Simulation summary

At the DD-RSH-CAM level, Fe on Ga's site in zinc-blende GaSb in F-43m (remark: an unsure finite-size correction; spin-orbit coupling matters here, and is left out; may be too deep; less sure for a partly filled d or f shell; this method missed its lab check) shows an ε(0/-) − E_v of 0.02 eV and an E_c − ε(0/-) of 1.00 eV.
According to r2SCAN+rVV10, Nb_Mo + H adatom pair in a suspended 2H-MoTe2 monolayer (remark: the same atoms are lower as another defect; such values missed their lab check) has an ε(0/-) − E_v of 1.45 eV, an E_c − ε(0/-) of -0.28 eV and a Fermi-level position of the 0/-1 charge-state transition, with the vacuum level as zero of -3.63 eV.
According to HSE, a P vacancy defect complexed with a H interstitial defect in cubic InP in No. 216 (lowest-energy configuration for each charge state) has an ε(2+/0) − E_v of 0.76 eV, a ∂(ε(+2/0) − E_VBM)/∂P of -88 meV/GPa and a pressure coefficient of E_C − ε(+2/0) of 176 meV/GPa.
According to DD-r2SCAN, a Cr dopant on a Si site in zinc-blende SiGe (ordered compound, not a random alloy, M_tot(q = 0) = 2 μB, M_tot(q = -1) = 3 μB) (remark: may be a broken-symmetry spin state) has an ε(0/-) − E_v of 0.68 eV and an E_c − ε(0/-) of 0.42 eV.
According to r²SCAN, a vacancy of N next to a vacancy of Si in beta-Si3N4 in P63/m (in its lowest form at each charge) (remark: not checked against measurements) has an ε(0/-) − E_v of 1.02 eV, a ∂(ε(0/-1) − E_VBM)/∂P of -81 meV/GPa and a pressure coefficient of E_C − ε(0/-1) of 96 meV/GPa.
According to DD-RSH-CAM, Rh on Ga's site in zinc-blende GaAs in F-43m (remark: spin-orbit coupling matters here, and is left out; less sure for a partly filled d or f shell; a charge may not be stable) has an ε(-/2-) − E_v of 1.30 eV and an E_c − ε(-/2-) of 0.27 eV.
At the HSE level, vanadium on Mo's site beside O on S's site in free-standing monolayer 2H-MoS2 (remark: such values missed their lab check) shows an ε(+/0) − E_v of -0.16 eV, an E_c − ε(+/0) of 2.38 eV, a Fermi-level position of the +1/0 charge-state transition, with the vacuum level as zero of -6.53 eV, an ε(0/-) − E_v of 0.88 eV, an E_c − ε(0/-) of 1.34 eV and a Fermi-level position of the 0/-1 charge-state transition, with the vacuum level as zero of -5.50 eV.
According to r²SCAN, an O dopant on a C site complexed with a Si vacancy defect in 4H-SiC in No. 186 (hk configuration, C(h) and Si(k) sites, total magnetic moment 1 μ_B for q = -1 and 0 μ_B for q = -2) (remark: this method missed its lab check) has an ε(-/2-) − E_v of 1.98 eV and an E_c − ε(-/2-) of 0.63 eV.
At the DD-RSH-CAM level, a C interstitial defect in cubic Y2O3 (remark: a lower state may be missing; a charge may not be stable; the host's gap may be too wide; this method missed its lab check) shows an ε(2+/+) − E_v of 4.40 eV, an E_c − ε(2+/+) of 2.68 eV, an ε(+/0) − E_v of 4.61 eV, an E_c − ε(+/0) of 2.47 eV, an ε(0/-) − E_v of 4.80 eV and an E_c − ε(0/-) of 2.28 eV.
According to HSE, an As substitutional complexed with a N interstitial defect in c-Si (lowest-energy configuration for each charge state) (remark: the pair may not be bound) has an ε(2+/0) − E_v of 0.17 eV, a ∂(ε(+2/0) − E_VBM)/∂P of 7 meV/GPa and a pressure coefficient of E_C − ε(+2/0) of -25 meV/GPa.
According to rev-vdW-DF2, H adatom on free-standing monolayer black phosphorus (remark: such values missed their lab check) has an ε(+/0) − E_v of 0.22 eV, an E_c − ε(+/0) of 0.56 eV, a Fermi-level position of the +1/0 charge-state transition, with the vacuum level as zero of -4.93 eV, an ε(0/-) − E_v of 0.84 eV, an E_c − ε(0/-) of -0.06 eV and a Fermi-level position of the 0/-1 charge-state transition, with the vacuum level as zero of -4.31 eV.
At the r2SCAN with HSE06 band edges level, a Ti dopant on a Si site in sinoite (Si2ON2) (remark: less sure for a partly filled d or f shell; an unsure finite-size correction; a charge may not be stable; the host's gap may be too narrow; this method missed its lab check) shows an ε(2-/3-) − E_v of 6.25 eV and an E_c − ε(2-/3-) of 0.37 eV.
At the HSE level, N occupying the oxygen site in amorphous 5:1:6 In-Ga-Zn oxide (first coordination shell of the O site before defect formation: Zn 1.97 Å, In 2.05 Å, In 2.12 Å, Zn 2.33 Å) (remark: a learned potential made the glass; not checked against measurements, and a related check on crystals missed; one site in one model) shows an ε(+/-) − E_v of 1.52 eV.
At the HSE level, free-standing 1T-HfSe2 ML with O2 in place of one Se atom (remark: the same atoms are lower as another defect; an unsure charge correction; such values missed their lab check) shows an ε(2+/0) − E_v of -0.21 eV, an E_c − ε(2+/0) of 1.57 eV and a Fermi-level position of the +2/0 charge-state transition, with the vacuum level as zero of -6.35 eV.
According to HSE, a Ta dopant on an Al site in Al7InN8 in No. 8 (chemically ordered alloy, 4b site, 4 N neighbors, mean bond length 1.90 Å) (remark: spin-orbit coupling matters here, and is left out; less sure for a partly filled d or f shell; the host's gap may be too narrow) has an ε(2+/+) − E_v of 3.15 eV, an E_c − ε(2+/+) of 1.40 eV, an ε(+/0) − E_v of 3.86 eV and an E_c − ε(+/0) of 0.69 eV.
At the G0W0@r2SCAN + r2SCAN relaxation energies level, a Hf dopant on a Mg site in B1 MgO (remark: spin-orbit coupling matters here, and is left out; less sure for a partly filled d or f shell; the host's gap may be too narrow; not converged with the cell's size; not checked against measurements) shows an ε(2+/+) − E_v of 6.49 eV.
According to dielectric-dependent range-separated hybrid r2SCAN, iodine ad-atom on a single freestanding sheet of 2H-phase WS2 (remark: such values missed their lab check) has an ε(+/0) − E_v of 0.29 eV, an E_c − ε(+/0) of 2.64 eV, a Fermi-level position of the +1/0 charge-state transition, with the vacuum level as zero of -6.14 eV, an ε(0/-) − E_v of 1.94 eV, an E_c − ε(0/-) of 0.99 eV and a Fermi-level position of the 0/-1 charge-state transition, with the vacuum level as zero of -4.49 eV.
At the DD-RSH-CAM level, Mo on Sc's site in cubic Sc2O3 in Ia-3 (on the 8a site with 6 O neighbours at a mean 2.12 Å) (remark: less sure for a partly filled d or f shell; the host's gap may be too wide) shows an ε(3+/2+) − E_v of 2.32 eV, an E_c − ε(3+/2+) of 4.96 eV, an ε(2+/+) − E_v of 3.09 eV, an E_c − ε(2+/+) of 4.18 eV, an ε(+/0) − E_v of 3.83 eV and an E_c − ε(+/0) of 3.44 eV.
At the DD-RSH-CAM level, a Zr dopant on a Mg site in rutile MgF2 in No. 136 (remark: less sure for a partly filled d or f shell; the host's gap may be too wide) shows an ε(2+/+) − E_v of 8.44 eV, an E_c − ε(2+/+) of 5.76 eV, an ε(+/0) − E_v of 11.09 eV, an E_c − ε(+/0) of 3.12 eV, an ε(0/2-) − E_v of 13.27 eV and an E_c − ε(0/2-) of 0.93 eV.
According to HSE, a F dopant on an O site complexed with a H interstitial defect in ZrHfO4 in No. 7 (ordered alloy, ground-state structure in each charge state) (remark: the pair may not be bound; not checked against measurements) has an ε(2+/0) − E_v of 3.82 eV, a ∂(ε(+2/0) − E_VBM)/∂P of -2 meV/GPa and a pressure coefficient of E_C − ε(+2/0) of 12 meV/GPa.
At the r2SCAN+rVV10 level, W vacancy in freestanding monolayer 2H-WSe2 (remark: such values missed their lab check) shows an ε(+/0) − E_v of -0.03 eV, an E_c − ε(+/0) of 1.73 eV, a Fermi-level position of the +1/0 charge-state transition, with the vacuum level as zero of -5.37 eV, an ε(0/-) − E_v of 0.95 eV, an E_c − ε(0/-) of 0.75 eV and a Fermi-level position of the 0/-1 charge-state transition, with the vacuum level as zero of -4.39 eV.
According to DD-RSH-CAM, a Sb dopant on a Se site in Zn4SeS3 in No. 215 (chemically ordered alloy) (remark: this method missed its lab check) has an ε(+/0) − E_v of 1.05 eV, an E_c − ε(+/0) of 2.64 eV, an ε(0/-) − E_v of 1.75 eV and an E_c − ε(0/-) of 1.94 eV.
At the r2SCAN+rVV10 with HSE06 band edges level, a Ta interstitial defect in 2H-MoSe2 (remark: a lower state may be missing; spin-orbit coupling matters here, and is left out; less sure for a partly filled d or f shell) shows an ε(2+/-) − E_v of 1.01 eV and an E_c − ε(2+/-) of 0.39 eV.
According to G0W0@r2SCAN + r2SCAN+rVV10 relaxation energies, a Ru dopant on an Al site in AlSb in No. 216 (remark: spin-orbit coupling matters here, and is left out; less sure for a partly filled d or f shell; not converged with the cell's size; not checked against measurements) has an ε(+/0) − E_v of 0.78 eV.
According to r2SCAN with HSE06 band edges, a S dopant on a N site in Si2CN4 in No. 41 (Wyckoff 8b site, 1-fold coordinated by C, mean neighbour distance 1.21 Å) (remark: the host's gap may be too narrow; this method missed its lab check) has an ε(+/0) − E_v of 2.63 eV, an E_c − ε(+/0) of 3.14 eV, an ε(0/-) − E_v of 3.71 eV and an E_c − ε(0/-) of 2.06 eV.
According to G0W0@r2SCAN + r2SCAN relaxation energies, a Ru interstitial defect in HfSiO4 in No. 141 (remark: a lower state may be missing; less sure for a partly filled d or f shell; the host's gap may be too narrow; not converged with the cell's size; not checked against measurements) has an ε(0/2-) − E_v of 5.56 eV.
According to r2SCAN with HSE06 band edges + a hydrogenic model with r2SCAN's band mass, a Sb dopant on a Ti site in cubic TiSrO3 in No. 221 (remark: the host's gap is unsure; this method missed its lab check) has an ε(+/0) − E_v of 3.33 eV and an E_c − ε(+/0) of 0.00 eV.
According to HSE, O_i defect in amorphous In-Zn oxide, cation ratio In:Zn = 5:1 (at a site where it rests at charge 0 as a peroxide ion, with O bonded to Zn at 1.98 Å, Zn at 2.05 Å, In at 2.22 Å, and O bonded to Zn at 2.01 Å, In at 2.42 Å, In at 2.44 Å) (remark: a learned potential made the glass; not checked against measurements, and a related check on crystals missed; one site in one model; includes a lasting rearrangement of the glass) has an ε(0/2-) − E_v of 1.51 eV.
At the dielectric-dependent range-separated hybrid r2SCAN level, free-standing InSe monolayer with an In adatom (remark: depends on the cell's size; such values missed their lab check) shows an ε(0/-) − E_v of 2.86 eV, an E_c − ε(0/-) of 0.32 eV and a Fermi-level position of the 0/-1 charge-state transition, with the vacuum level as zero of -4.08 eV.
According to r2SCAN+rVV10 + SOC, O on B's site beside an adatom of H in free-standing monolayer h-BN (remark: the same atoms are lower as another defect; such values missed their lab check) has an ε(+/0) − E_v of -0.52 eV, a Fermi-level position of the +1/0 charge-state transition, with the vacuum level as zero of -6.56 eV, an ε(0/-) − E_v of 3.47 eV and a Fermi-level position of the 0/-1 charge-state transition, with the vacuum level as zero of -2.57 eV.
At the HSE level, a Sn dopant on an As site in cubic BAs (remark: may be too deep; not checked against measurements) shows an ε(0/-) − E_v of 0.32 eV and an E_c − ε(0/-) of 1.51 eV.
At the HSE06 + a hydrogenic model with r2SCAN's band mass level, Pb on In's site in zinc-blende InAs in F-43m (remark: spin-orbit coupling matters here, and is left out; this method missed its lab check) shows an ε(+/0) − E_v of 0.43 eV and an E_c − ε(+/0) of 0.00 eV.